Calculated properties

gas-phase dissociative electron attachment e⁻ + AlMe2I → AlMe2 + I⁻ | r²SCAN-D4//ωB97X-D3(BJ) (remark: not checked against measurements) | 0 K thermochemical threshold energy 0.70 eV
quartz (SiO2) [P3221], Al_Si–C_Si complex, charge -1, C1 symmetry, local vibrational mode: the highest of 5, mainly a stretch of O-C | DFT (r2SCAN) (remark: its lab check passed, but had no case like this; may lie within the host's longitudinal optical band) | harmonic vibrational frequency shift on substituting ¹³C for the defect's ¹²C -18.3 cm^-1 | change in harmonic vibrational frequency on ¹⁸O labelling of one ¹⁶O lying 1.32 Å from the C of the defect -18.9 cm^-1
gaseous Co(O2CH)2, name: bis(formato)cobalt | ωB97M-V//ωB97X-D3(BJ) | electronic spin-state splitting E_doublet − E_quartet 0.52 eV
pair of neutral Cd and Sb atoms in vacuum, lowest-energy state found, with respect to the isolated atoms | scalar-relativistic ωB97M-V (remark: not checked against measurements) | pair interaction energy at an interatomic distance of 0.8 Å 690.9 eV | pair interaction energy at an interatomic distance of 0.9 Å 440.3 eV | pair interaction energy at an interatomic distance of 1 Å 284.4 eV | pair interaction energy at an interatomic distance of 1.1 Å 182.9 eV | pair interaction energy at an interatomic distance of 1.2 Å 117.7 eV | pair interaction energy at an interatomic distance of 1.3 Å 76.29 eV
Al3Zr [I4/mmm], randomly placed Zr vacancies, D023 structure, 5.8 per 100 lattice sites, or 23% of the Zr sites | r²SCAN on PBEsol geometries | approx. Zr share of PDOS(EF) 63 % | approx. Al share of PDOS(EF) 37 %
LiRhAl2 [Fm-3m], (001) top surface, current in that plane and perpendicular to [110], single crystal with fully diffuse surfaces | r²SCAN + a Boltzmann size-effect model (remark: not checked against measurements; its bulk resistivity comes from a calculation that missed its lab check) | ρ_film (5 nm, 295 K) 17.2 uOhm cm | ρ_film (10 nm, 295 K) 13.1 uOhm cm | ρ_film (20 nm, 295 K) 10.8 uOhm cm
Si (Fd-3m) with Bi on 0.781% of the Si sites (3.9×10²⁰ cm⁻³), periodic array of neutral dopants, at the undoped r2SCAN lattice, no spin-orbit coupling | LAK on r²SCAN geometries (remark: not checked against measurements) | εF − εc 0.148 eV
O in-diffusion at Si-terminated Mo3Si(110), starting at the energetically preferred surface site and ending at the preferred site in the first 2.15 Å below the surface, 1.5 O atoms/nm² | rev-vdW-DF2 (remark: not checked against measurements) | overall activation barrier Ea (not ZPE-corrected) 2.84 eV | shift in activation energy due to zero-point vibrations -0.01 eV | attempt frequency at 300 °C 5e+12 s⁻¹